Task: estimate the r²SCAN+D3(BJ) result for C₅H₄N₂O₂ (P2₁/m, monoclinic).
Answer: theoretical energy band gap 3.1 eV

Task: estimate the HSE06 result for ordered Sr₀.₅Ca₀.₅TiN₂ (P4mm, tetragonal).
Answer: ΔHf -1.5 eV atom⁻¹

Q: What does LDA give for FePt4Ni2Pd (Pm) (on the lattice of FeCo4Ni2Pd)?
A: The magnetic moment is 0.6 μ_B/atom.

Task: estimate the r²SCAN+D3(BJ) result for Ca1 Mg1 P4 Sn2 (I-4, tetragonal) (remark: doubtful: it includes the strain energy of another functional's geometry).
Answer: ΔHf -0.5 eV atom⁻¹

Q: What does rVV10 give for C₁₈H₁₅BrF₃NO (P1, triclinic) (remark: doubtful: the cell isn't fully relaxed)?
A: The theoretical minimum direct band gap is 3.333 eV.

Q: What does LAK give for rutile copper(II) fluoride (P4₂/mnm, tetragonal) (remark: not the ground state)?
A: The theoretical energy band gap is 0.9 eV.

Q: What does PBEsol give for Ru5 V1 (Cmmm, orthorhombic)?
A: The theoretical energy band gap is 0.0 eV.

Task: estimate the rSCAN result for Mg2C3 (Pnnm) (+2% biaxial strain in the (001) plane, other dimensions held).
Answer: me* 0.47 m₀

Q: What does r2SCAN give for NaRuO3 (P21/m)?
A: The ΔHf is -1.4 eV atom⁻¹.

Task: estimate the PBEsol result for ScBiO3 (Cc) (+1.5% uniaxial strain along [001], other dimensions held).
Answer: strain energy 1.780 meV per atom and σ (uniaxial, tension positive) 3.206 GPa

Q: What does r2SCAN give for Rh3Zn2 (R-3m)?
A: The crystal density is 10.54 g/cm^3, the mean nearest-neighbor separation is 2.638 Å, the a is 2.714 Å, the c is 32.54 Å and the avg. NN distance at the Zn site (12 neighbors) is 2.704 Å.

Task: estimate the mBEEF result for Mg2Be2ZnTe5 (R3m).
Answer: density of electronic states g(E) within roughly 0.2 eV on either side of the Fermi level 0.230 states/eV per atom

Task: estimate the HSE06 result for Au1 Hg4 (I4/m, tetragonal).
Answer: minimum optical phonon frequency ω_min at the Γ point (imaginary modes negative) -29.25 cm-1

Task: estimate the PBEsol result for MgSiSbAs (I212121).
Answer: ΔHf -0.1 eV atom⁻¹

Task: estimate the rev-vdW-DF2 result for Ge1 Sc4 Se7 (P-3m1, trigonal) (+2.25% uniaxial strain along [11-20]).
Answer: V/N 24 Å^3/atom

Task: estimate the r2SCAN result for Ag2 In1 Sb1 Se4 (Cmme, orthorhombic).
Answer: V/N 23 Å^3/atom

Task: estimate the r²SCAN+rVV10 result for Au1 Cd3 Sr4 (Pmm2, orthorhombic).
Answer: V/N 33 Å^3/atom

Q: What does HSEsol give for Ti4InN2S (P-6m2)?
A: The V/N is 13 Å^3/atom.

Task: estimate the HSE12 result for Al5 Ir1 Ni3 Pt1 (P4mm, tetragonal) (+2.4% biaxial strain in the (001) plane).
Answer: theoretical energy band gap 0.0 eV

Task: estimate the PBEsol result for In1 Sc1 Y1 Zn1 (P-43m, cubic).
Answer: bulk elastic modulus 71 GPa

Q: What does PET-OMat-S (machine-learned potential) give for Cr1 Hf3 N6 Zr2 (P2/m, monoclinic)?
A: The minimum optical phonon frequency ω_min at the Γ point (imaginary modes negative) is 76.82 cm-1.

Task: estimate the r2SCAN result for KGaPbS4 (I-4).
Answer: ΔHf -0.7 eV atom⁻¹

Task: estimate the PET-OMAD-S (machine-learned potential) result for Al5 Co2 Ta1 (I4/mmm, tetragonal) (at 6 GPa).
Answer: elastic tensor component C44 119.5 GPa, νH 0.213, isotropic aggregate VP 6.837 km/s, isotropic aggregate VS 4.128 km/s and Debye temperature ΘD from the average sound velocity 578.7 K

Q: What does r²SCAN+rVV10 give for Pt2 Sn2 Te10 Ti1 (P3m1, trigonal)?
A: The crystal density is 7.561 g/cm^3, the mean nearest-neighbor separation is 2.817 Å, the a is 4.048 Å, the c is 30.20 Å and the avg. NN distance at the Te site (3 neighbors) is 2.820 Å.